Simulation summary

compound	symmetry	system	functional	computed energy band gap [eV]
AgZn2GaSe4	I-42m	-1.2% uniaxial strain along [110]	Hartree-Fock	7.95
NaNCO	R3m	at 5 GPa	GW (G₀W₀@PBE)	7.81
Ir2 Mg1 Sn2	P-3m1, trigonal	under biaxial strain of +0.75% in the (11-20) plane	r2SCAN+rVV10	0.00
Nb1 Te2 Ti2	I4/mmm, tetragonal	-	r2SCAN+D3(BJ)	0.00